Computed values

| Compound | Symmetry | Case | Theory | Result |
|---|---|---|---|---|
| BiPb2YO6 | Fm-3m, cubic | - | HSEsol | calculated smallest direct gap 3.309 eV |
| MoW2C3Si3 | I4mm, tetragonal | - | optB88-vdW | calculated band gap 0.00 eV |
| luzonite-type InGa3P4 | P-43m, cubic | - | PBEsol | volume 21.4 Å³/atom |
| GaScN2 | Cm, monoclinic | - | RPBE | electron effective mass 0.28 m_e |
| cubic ZrBaO3 | Pm-3m, cubic | under uniaxial strain of +0.8% in the [111] direction | LDA | energy relative to the unstrained cell 0.601 meV/atom; uniaxial stress, positive in tension 1.812 GPa |
| MnPtP | P-62m | - | rev-vdW-DF2 | density of states within about 0.2 eV of the Fermi level 0.692 states/eV per atom; spin polarisation near the Fermi level -10.20 %; largest spin moment on one atom 3.117 μB |
| HgCdMgSe3 | P3m1, trigonal | -1.6% biaxial strain parallel to (11-20) | r²SCAN | hole mass (harmonic mean over directions) 0.196 m_e; energy relative to the unstrained cell 3.550 meV/atom; mean in-plane stress, positive in tension -1.188 GPa |
| SnCsCl3 | Pm-3m, cubic | cell parameters taken from CsGeCl3 | PET-OMat-S (machine-learned potential) | bulk modulus 43 GPa |